Relaxed structures from a DFT study of Al on Si's site at the Si core of the 90° Shockley partial in SiC (F-43m)

They can include metastable forms and reference structures, such as a clean host or a free molecule. Learned potentials proposed many of the starting structures, and made any amorphous part.

The defect in the dipole's cell (AlC288Si287, net moment 1 μB), relaxed in r2SCAN:
576
Lattice="15.0888 -15.1411 0.0158 16.9147 15.1411 -0.0209 0 0 12.3218" pbc="T T T"
Si 17.456 -12.282 0.011
C 12.055 -10.416 0.01
Si 13.837 -9.778 0.009
C 8.445 -7.88 0.017
C 13.826 -7.884 0.006
Si 15.609 -7.254 0.006
C 15.648 -5.364 0.005
C 20.929 -5.379 0.006
Si 22.701 -4.785 0.022
Si 6.594 -4.677 0.013
Si 17.434 -4.733 0.003
C 22.754 -2.9 0.023
C 27.845 -2.917 0.007
C 6.443 -2.817 0.013
C 12.202 -2.826 0.001
C 17.541 -2.844 0
Si 2.873 -2.199 0.011
Si 14.031 -2.204 0.002
C 2.621 -0.307 0.026
C 14.287 -0.316 0.003
Si 0.811 0.323 0
Si 6.036 0.392 0.024
C 16.274 2.21 -0.003
C 27.268 2.158 0.005
Si 18.078 2.842 -0.006
Si 29.044 2.83 -0.007
Si 12.818 2.894 -0.002
C 18.151 4.732 0
C 23.55 4.684 0.029
C 12.862 4.76 0.004
Si 25.353 5.335 0.005
Si 14.627 5.376 0.002
Si 19.949 5.354 0.005
C 9.34 7.243 -0.003
C 19.964 7.25 0.002
C 14.634 7.253 0.005
Si 11.104 7.853 0.019
Si 16.4 7.887 0
Si 21.754 7.887 0.007
C 11.082 9.715 0.047
C 16.361 9.774 -0.004
C 21.725 9.78 -0.003
Si 12.828 10.355 0.005
Si 18.127 10.408 -0.007
C 18.027 12.299 -0.015
Si 14.471 12.907 -0.018
Si 10.921 0.489 0.112
Si 23.544 2.759 0.065
Si 24.524 -2.323 0.17
C 25.057 -0.499 0.606
Si 8.764 0.511 1.187
C 26.591 -0.493 1.316
C 13.053 -12.936 1.546
Si 14.814 -12.295 1.55
C 14.739 -10.407 1.548
C 20.028 -10.359 1.533
Si 16.505 -9.77 1.547
C 11.133 -7.89 1.548
C 16.493 -7.884 1.545
C 21.776 -7.879 1.538
Si 12.931 -7.255 1.548
Si 23.546 -7.292 1.55
Si 18.262 -7.249 1.544
C 12.972 -5.355 1.549
C 18.294 -5.368 1.543
C 7.556 -5.292 1.547
Si 20.068 -4.752 1.545
Si 9.388 -4.659 1.521
Si 14.774 -4.731 1.546
C 20.152 -2.868 1.539
C 9.485 -2.771 1.52
C 14.884 -2.838 1.548
Si 11.331 -2.182 1.54
Si 16.698 -2.206 1.539
C 22.172 -0.381 1.489
C 16.934 -0.318 1.525
Si 18.76 0.312 1.498
Si 30.174 0.312 1.51
C 3.257 2.232 1.534
C 13.64 2.219 1.539
C 18.959 2.2 1.528
C 8.445 2.327 1.474
Si 15.422 2.85 1.539
Si 20.795 2.806 1.533
Si 4.975 2.915 1.517
Si 10.197 2.946 1.529
C 15.492 4.736 1.542
C 20.846 4.71 1.542
C 26.245 4.667 1.539
C 10.218 4.794 1.538
Si 6.695 5.406 1.509
Si 11.988 5.381 1.544
Si 17.274 5.368 1.54
C 17.288 7.258 1.541
C 22.669 7.253 1.549
Si 13.747 7.872 1.547
Si 19.07 7.89 1.54
C 13.713 9.749 1.548
C 19.037 9.786 1.536
Si 15.462 10.395 1.536
Si 20.819 10.431 1.534
C 15.369 12.28 1.524
Si 17.108 12.929 1.524
C 16.89 14.821 1.516
Si 11.132 -9.804 1.552
Si 7.548 -7.223 1.558
C 23.543 -5.444 1.559
Si 25.292 -4.837 1.625
C 3.806 -2.812 1.564
Si 21.926 -2.271 1.553
Si 26.966 -2.329 1.554
Si 5.599 -2.156 1.554
C 5.325 -0.255 1.609
C 11.727 -0.304 1.585
Si 3.474 0.345 1.564
Si 13.488 0.33 1.554
Si 26.269 2.729 1.552
Si 22.655 5.332 1.567
C 11.988 7.242 1.556
C 25.264 -2.995 1.715
C 24.384 2.108 1.656
Si 23.921 0.234 1.869
C 9.094 -0.278 2.91
Si 8.625 -2.125 3.022
C 29.279 -0.337 3.01
Si 21.341 0.27 3.018
Si 27.402 0.265 2.963
Si 7.576 2.955 3.02
C 7.577 4.806 3.045
C 15.714 -12.926 3.089
Si 17.461 -12.284 3.092
C 12.052 -10.424 3.089
C 17.394 -10.401 3.087
Si 13.834 -9.783 3.087
Si 19.147 -9.755 3.082
C 8.444 -7.884 3.096
C 13.826 -7.889 3.086
C 19.132 -7.885 3.083
Si 15.609 -7.256 3.085
Si 20.895 -7.271 3.08
Si 10.242 -7.236 3.089
C 15.65 -5.367 3.084
C 20.905 -5.415 3.085
C 10.268 -5.321 3.082
Si 22.671 -4.844 3.092
Si 12.087 -4.71 3.091
Si 17.434 -4.734 3.083
Si 6.658 -4.635 3.089
C 22.678 -3.018 3.089
C 27.848 -2.903 3.102
C 12.187 -2.808 3.104
C 17.538 -2.847 3.08
C 6.649 -2.669 3.087
Si 2.861 -2.201 3.09
Si 14.029 -2.198 3.093
Si 19.327 -2.223 3.077
C 2.621 -0.307 3.087
C 14.286 -0.31 3.107
C 19.546 -0.334 3.056
Si 0.821 0.323 3.07
Si 10.86 0.349 3.096
Si 16.1 0.324 3.082
C 11.013 2.238 3.062
C 16.281 2.211 3.076
C 21.657 2.157 3.096
C 27.244 2.163 3.064
C 5.821 2.353 3.066
Si 18.085 2.842 3.072
Si 29.033 2.819 3.06
Si 12.788 2.855 3.077
C 12.845 4.735 3.083
C 18.158 4.735 3.078
C 23.546 4.682 3.129
Si 25.353 5.33 3.086
Si 9.341 5.401 3.074
Si 14.618 5.363 3.082
Si 19.957 5.359 3.082
C 14.628 7.244 3.085
C 9.338 7.253 3.082
C 19.977 7.264 3.08
Si 11.107 7.848 3.102
Si 16.396 7.882 3.081
Si 21.773 7.907 3.084
C 11.091 9.699 3.129
C 16.358 9.769 3.077
C 21.763 9.83 3.075
Si 12.827 10.358 3.094
Si 18.123 10.406 3.074
C 18.02 12.295 3.067
Si 14.465 12.916 3.056
Si 6.001 0.502 3.201
Si 23.533 2.759 3.185
Si 24.358 -2.347 3.267
C 23.845 -0.513 3.731
Si 8.109 0.511 4.259
C 22.305 -0.501 4.404
C 26.734 -0.381 4.547
C 13.038 -12.94 4.622
Si 14.807 -12.301 4.627
C 14.735 -10.411 4.628
C 20.029 -10.362 4.63
Si 11.152 -9.784 4.631
Si 16.503 -9.773 4.627
C 11.145 -7.881 4.627
C 16.49 -7.888 4.626
C 21.777 -7.877 4.621
Si 12.938 -7.252 4.626
Si 18.259 -7.253 4.623
Si 23.547 -7.282 4.637
Si 7.547 -7.231 4.636
C 12.979 -5.356 4.625
C 18.29 -5.374 4.624
C 23.545 -5.428 4.644
C 7.553 -5.301 4.633
Si 20.062 -4.765 4.623
Si 9.371 -4.668 4.625
Si 14.78 -4.732 4.625
C 20.138 -2.892 4.62
C 3.809 -2.83 4.623
C 14.894 -2.842 4.625
C 9.408 -2.735 4.633
Si 21.908 -2.328 4.611
Si 26.96 -2.272 4.632
Si 5.583 -2.152 4.622
Si 16.702 -2.205 4.621
C 16.935 -0.318 4.619
Si 3.418 0.337 4.641
Si 13.435 0.339 4.646
Si 18.74 0.316 4.601
Si 30.152 0.309 4.57
C 3.253 2.23 4.62
C 13.634 2.221 4.62
C 18.947 2.205 4.616
C 8.435 2.321 4.552
Si 15.422 2.847 4.617
Si 20.775 2.821 4.62
Si 26.339 2.808 4.637
Si 4.976 2.912 4.62
Si 10.192 2.904 4.599
C 15.492 4.735 4.621
C 20.839 4.721 4.627
C 26.28 4.711 4.622
C 10.214 4.768 4.609
Si 22.648 5.343 4.649
Si 6.696 5.405 4.595
Si 11.983 5.371 4.626
Si 17.274 5.366 4.619
C 11.986 7.236 4.638
C 17.289 7.256 4.62
C 22.665 7.26 4.63
Si 13.747 7.867 4.627
Si 19.071 7.887 4.62
C 13.716 9.741 4.628
C 19.037 9.781 4.614
Si 15.462 10.396 4.616
Si 20.818 10.421 4.613
C 15.367 12.285 4.603
Si 17.108 12.93 4.603
C 16.888 14.823 4.583
Si 25.301 -4.826 4.683
C 25.278 -2.974 4.739
Si 11.301 -2.162 4.652
C 5.17 -0.283 4.677
C 11.575 -0.271 4.694
C 24.557 2.142 4.741
Si 24.989 0.26 4.953
C 7.82 -0.285 5.972
Si 21.513 0.261 6.048
Si 8.327 -2.146 6.099
C 19.633 -0.337 6.101
C 29.361 -0.34 6.126
Si 27.567 0.264 6.081
C 21.689 2.159 6.137
C 5.871 2.258 6.144
Si 7.584 2.937 6.103
C 7.577 4.792 6.128
Si 9.343 5.389 6.148
C 18.031 12.299 6.146
Si 14.469 12.907 6.143
C 15.709 -12.927 6.169
Si 17.457 -12.283 6.171
C 12.056 -10.419 6.171
C 17.394 -10.397 6.168
Si 13.837 -9.78 6.17
Si 19.146 -9.74 6.162
C 8.445 -7.881 6.178
C 13.827 -7.887 6.167
C 19.138 -7.868 6.163
Si 15.61 -7.255 6.166
Si 20.906 -7.252 6.162
Si 10.245 -7.243 6.166
C 15.651 -5.365 6.166
C 20.929 -5.379 6.167
C 10.277 -5.331 6.153
Si 22.701 -4.785 6.183
Si 6.605 -4.696 6.173
Si 12.095 -4.719 6.163
Si 17.436 -4.733 6.163
C 22.754 -2.9 6.184
C 27.844 -2.917 6.168
C 6.527 -2.803 6.168
C 12.202 -2.825 6.162
C 17.545 -2.844 6.161
Si 2.878 -2.199 6.171
Si 14.038 -2.201 6.163
Si 19.34 -2.22 6.152
C 2.618 -0.309 6.189
C 14.29 -0.315 6.164
Si 0.81 0.322 6.162
Si 16.091 0.323 6.152
Si 6.046 0.363 6.176
C 16.276 2.211 6.158
C 27.268 2.157 6.166
C 11.067 2.344 6.154
Si 18.079 2.844 6.155
Si 23.544 2.758 6.226
Si 29.044 2.828 6.154
Si 12.822 2.898 6.16
C 18.153 4.734 6.161
C 23.549 4.683 6.189
C 12.865 4.764 6.166
Si 25.353 5.333 6.166
Si 14.629 5.378 6.163
Si 19.951 5.356 6.165
C 9.339 7.242 6.158
C 14.636 7.255 6.166
C 19.967 7.254 6.163
Si 11.104 7.852 6.18
Si 16.401 7.888 6.16
Si 21.758 7.889 6.168
C 11.081 9.715 6.208
C 16.363 9.775 6.157
C 21.733 9.79 6.158
Si 12.827 10.355 6.166
Si 18.129 10.409 6.154
Si 24.524 -2.323 6.331
Si 10.915 0.499 6.293
C 25.057 -0.499 6.767
Si 8.803 0.508 7.334
C 26.591 -0.494 7.477
C 9.412 -2.729 7.606
C 22.172 -0.381 7.649
C 8.446 2.321 7.627
C 13.053 -12.937 7.707
Si 14.814 -12.296 7.71
C 14.739 -10.407 7.709
C 20.03 -10.365 7.691
Si 11.133 -9.806 7.712
Si 16.505 -9.77 7.707
C 11.135 -7.894 7.706
C 16.493 -7.884 7.706
C 21.776 -7.879 7.698
Si 12.933 -7.257 7.708
Si 23.546 -7.292 7.711
Si 7.548 -7.229 7.721
Si 18.262 -7.249 7.704
C 12.974 -5.357 7.706
C 18.295 -5.368 7.704
C 23.543 -5.445 7.719
C 7.553 -5.296 7.71
Si 20.069 -4.752 7.706
Si 9.374 -4.664 7.672
Si 14.777 -4.732 7.705
C 20.152 -2.868 7.7
C 3.825 -2.813 7.717
C 14.89 -2.838 7.705
Si 21.926 -2.271 7.714
Si 26.965 -2.329 7.715
Si 5.616 -2.152 7.735
Si 11.341 -2.16 7.688
Si 16.702 -2.205 7.698
C 11.744 -0.298 7.75
C 16.937 -0.318 7.686
Si 3.474 0.345 7.721
Si 13.496 0.33 7.719
Si 18.761 0.312 7.658
Si 30.174 0.311 7.671
C 3.26 2.23 7.693
C 13.645 2.22 7.701
C 18.96 2.2 7.689
Si 26.269 2.729 7.713
Si 20.795 2.806 7.694
Si 4.98 2.908 7.674
Si 10.199 2.948 7.686
Si 15.424 2.851 7.701
C 15.494 4.737 7.703
C 20.846 4.711 7.704
C 26.245 4.666 7.7
C 10.218 4.796 7.699
Si 22.655 5.331 7.729
Si 6.695 5.406 7.668
Si 11.988 5.382 7.705
Si 17.275 5.369 7.701
C 11.988 7.244 7.717
C 17.29 7.26 7.702
C 22.668 7.254 7.711
Si 13.748 7.873 7.708
Si 19.072 7.892 7.702
C 13.713 9.749 7.709
C 19.041 9.788 7.697
Si 15.463 10.395 7.697
Si 20.824 10.43 7.698
C 15.37 12.281 7.684
Si 17.108 12.929 7.683
C 16.889 14.821 7.678
Si 25.292 -4.837 7.786
C 5.333 -0.26 7.769
C 24.384 2.108 7.817
C 25.264 -2.995 7.876
Si 23.92 0.234 8.03
C 9.078 -0.271 9.075
Si 27.402 0.265 9.124
C 15.715 -12.926 9.249
C 12.052 -10.424 9.25
C 17.395 -10.4 9.247
Si 13.835 -9.783 9.248
Si 19.148 -9.756 9.24
C 13.826 -7.889 9.247
C 19.132 -7.885 9.243
Si 15.609 -7.256 9.246
Si 20.895 -7.271 9.241
Si 10.242 -7.235 9.242
C 15.65 -5.367 9.245
C 20.905 -5.415 9.246
C 10.268 -5.319 9.225
Si 12.088 -4.709 9.244
Si 17.434 -4.734 9.244
C 12.191 -2.809 9.246
C 17.539 -2.847 9.241
Si 2.864 -2.201 9.249
Si 14.032 -2.198 9.246
Si 19.328 -2.222 9.238
Si 8.622 -2.121 9.197
C 2.626 -0.306 9.247
C 19.546 -0.334 9.217
C 29.279 -0.337 9.171
Si 0.822 0.324 9.231
Si 16.104 0.323 9.244
Si 21.341 0.27 9.179
C 11.013 2.24 9.221
C 16.283 2.212 9.238
C 27.244 2.163 9.225
C 5.822 2.352 9.227
Si 18.086 2.842 9.234
Si 29.033 2.819 9.221
Si 12.789 2.856 9.236
Si 7.577 2.955 9.173
C 12.845 4.736 9.244
C 18.158 4.735 9.239
C 7.577 4.807 9.203
Si 25.353 5.331 9.248
Si 9.341 5.402 9.234
Si 14.618 5.364 9.242
Si 19.957 5.36 9.243
C 14.628 7.244 9.246
C 9.338 7.254 9.243
C 19.977 7.265 9.241
Si 16.396 7.883 9.241
Si 21.773 7.907 9.248
C 16.359 9.77 9.237
C 21.764 9.83 9.238
Si 18.124 10.406 9.234
C 18.022 12.296 9.223
Si 14.465 12.916 9.216
Si 17.462 -12.283 9.251
C 8.444 -7.884 9.258
Si 22.671 -4.844 9.253
Si 6.658 -4.636 9.26
C 22.677 -3.018 9.25
C 27.848 -2.903 9.263
C 6.649 -2.671 9.259
C 14.295 -0.31 9.268
Si 10.861 0.351 9.254
C 21.658 2.157 9.257
Si 23.533 2.759 9.346
C 23.546 4.682 9.29
Si 11.107 7.848 9.263
C 11.091 9.7 9.29
Si 12.827 10.358 9.255
Si 24.358 -2.347 9.428
Si 5.994 0.504 9.357
C 23.845 -0.513 9.892
Si 8.111 0.526 10.44
C 22.305 -0.501 10.565
C 9.475 -2.767 10.72
C 26.734 -0.38 10.708
Si 30.152 0.309 10.731
C 8.435 2.335 10.706
C 16.889 14.824 10.743
C 13.039 -12.939 10.783
Si 14.808 -12.3 10.788
C 14.735 -10.41 10.789
C 20.028 -10.357 10.788
Si 11.151 -9.781 10.79
Si 16.503 -9.773 10.788
C 11.143 -7.877 10.784
C 16.49 -7.887 10.787
C 21.778 -7.877 10.782
Si 18.259 -7.253 10.783
Si 23.547 -7.281 10.799
Si 7.547 -7.223 10.8
Si 12.937 -7.25 10.786
C 12.977 -5.355 10.782
C 18.289 -5.374 10.785
C 23.545 -5.428 10.806
C 7.555 -5.294 10.797
Si 20.062 -4.765 10.784
Si 25.302 -4.825 10.844
Si 9.383 -4.656 10.776
Si 14.777 -4.731 10.784
C 20.138 -2.892 10.782
C 3.795 -2.827 10.778
C 14.89 -2.841 10.784
Si 21.908 -2.328 10.772
Si 26.96 -2.272 10.793
Si 5.575 -2.16 10.806
Si 11.299 -2.18 10.796
Si 16.7 -2.206 10.782
C 5.181 -0.28 10.838
C 11.577 -0.279 10.846
C 16.936 -0.319 10.781
Si 3.42 0.344 10.801
Si 13.438 0.337 10.803
Si 18.741 0.316 10.763
C 3.252 2.233 10.78
C 13.632 2.22 10.781
C 18.947 2.205 10.777
Si 15.421 2.847 10.777
Si 20.775 2.821 10.782
Si 26.339 2.809 10.798
Si 4.974 2.92 10.781
Si 10.191 2.909 10.755
C 15.491 4.734 10.782
C 20.839 4.721 10.788
C 26.28 4.712 10.783
C 10.215 4.771 10.77
Si 22.649 5.344 10.81
Si 6.697 5.405 10.755
Si 11.983 5.372 10.786
Si 17.274 5.365 10.78
C 11.987 7.236 10.799
C 17.288 7.255 10.781
C 22.666 7.26 10.792
Si 13.747 7.867 10.787
Si 19.07 7.886 10.781
C 13.716 9.741 10.788
C 19.035 9.78 10.774
Si 15.462 10.396 10.776
Si 20.816 10.423 10.777
C 15.368 12.286 10.762
Si 17.109 12.93 10.762
C 25.279 -2.974 10.9
C 24.558 2.142 10.902
Si 24.989 0.26 11.114
C 7.787 -0.211 12.144
Si 21.513 0.261 12.209
Si 27.567 0.264 12.242
C 15.709 -12.926 12.33
C 17.395 -10.396 12.328
Si 19.146 -9.739 12.324
C 19.138 -7.867 12.324
Si 20.906 -7.252 12.323
Si 10.244 -7.238 12.326
C 10.28 -5.333 12.313
Si 12.093 -4.718 12.323
Al 8.342 -2.154 12.265
Si 19.338 -2.22 12.314
C 19.633 -0.337 12.263
C 29.361 -0.34 12.286
Si 16.09 0.322 12.313
C 21.689 2.159 12.298
C 5.859 2.278 12.308
C 11.057 2.335 12.313
Si 7.581 2.939 12.266
C 7.577 4.794 12.29
Si 9.343 5.389 12.309
